Computed values

[harmonic transition-state theory on r²SCAN+rVV10//rev-vdW-DF2] splitting of Si(CH3)2* into co-products SiCH3* and CH3* on the (0001) face of ruthenium (remark: the same calculation in rev-vdW-DF2 missed its lab check on barriers): log10 k_fwd (s⁻¹) at 200 °C = 10.9, log10 k_fwd (s⁻¹) at 300 °C = 11.2, log10 k_fwd (s⁻¹) at 400 °C = 11.4, log10 of the site-normalized backward rate constant in s⁻¹ at unit coverages, 300 °C = 5.3
[harmonic transition-state theory on rev-vdW-DF2] reaction Mo(CH2CHCH2)Cp(CO)2* → Mo(CH2CCH2)Cp(CO)2* + H* on Mo(321) (remark: this method missed its lab check on barriers; the barrier may be too low, as DFT didn't follow the whole path; the barrier may be far too high, as the path may not begin at the reactant's lowest pose): log10 k_fwd (s⁻¹) at 200 °C = 4.5, log10 k_fwd (s⁻¹) at 300 °C = 6.1, log10 k_fwd (s⁻¹) at 400 °C = 7.1, log10 of the site-normalized backward rate constant in s⁻¹ at unit coverages, 300 °C = 1.4, log10 of the reactive sticking coefficient at 300 °C = 0.0
[harmonic transition-state theory on rev-vdW-DF2] the reaction Rh(CH2CHCH2)(CO)2* → Rh(CH2CHCH)(CO)2* + H* on Rh(211) (remark: this method missed its lab check on barriers): log10 k_fwd (s⁻¹) at 200 °C = 9.6, log10 k_fwd (s⁻¹) at 300 °C = 10.2, log10 k_fwd (s⁻¹) at 400 °C = 10.6, log10 of the site-normalized backward rate constant in s⁻¹ at unit coverages, 300 °C = 8.5, log10 of the reactive sticking coefficient at 300 °C = 0.0
[harmonic transition-state theory on RPBE//rev-vdW-DF2] splitting of IrH(CO)2* into co-products IrH(CO)* and CO* on the (111) face of iridium: log10 k_fwd (s⁻¹) at 200 °C = 9.0, log10 k_fwd (s⁻¹) at 300 °C = 9.6, log10 k_fwd (s⁻¹) at 400 °C = 10.1, log10 of the site-normalized backward rate constant in s⁻¹ at unit coverages, 300 °C = 9.1
[harmonic transition-state theory on RPBE//rev-vdW-DF2] AlH3(N(CH3)3)(ads) → AlH2(N(CH3)3)(ads) + H(ads) on Cu(111) (remark: it probably has a faster way to split): log10 k_fwd (s⁻¹) at 200 °C = 12.2, log10 k_fwd (s⁻¹) at 300 °C = 12.4, log10 k_fwd (s⁻¹) at 400 °C = 12.5, log10 of the site-normalized backward rate constant in s⁻¹ at unit coverages, 300 °C = 11.2, log10 of the reactive sticking coefficient at 300 °C = -0.4